First-principles data

We ran ωB97X-D3(BJ) on the gas-phase ligand-exchange TS for BBr3 + SiCl(CH3)3 → BBr2Cl + SiBr(CH3)3 (singlet PES) and found that its length of the developing silicon–bromine bond is 2.70 Å and its Si–Br Mayer bond order (forming bond) is 0.47.
We ran ωB97X-D3(BJ) on the protonolysis reaction SiH2Br2(g) + H2(g) → SiH3Br(g) + HBr(g) and found that its d(Si-Br) for the reacting bond of reactant 1 is 2.20 Å, its BO_Mayer(Si–Br) of the reacting bond in reactant 1 is 1.18, its Si partial charge in the first reactant (Hirshfeld scheme) is 0.30 e, its r_H–H (reacting bond, reactant 2) is 0.76 Å and its Mayer bond order for the H-H bond of the second reactant that undergoes reaction is 1.00.